Simulation summary

Compound	Symmetry	Method	Result
indium antimonide (In₃Sb₂)	P3̄m1	PBEsol	volume 29.6 Å³ per atom
PtCuPTe₂	Cmc2₁	HSE06	formation energy -0.34 eV per atom